| compound | symmetry | method | lowest optical phonon at the zone centre (negative if imaginary) [cm⁻¹] |
|---|---|---|---|
| Sc2PBi | R-3m | PET-OMAD-S (machine-learned potential) | 105.8 |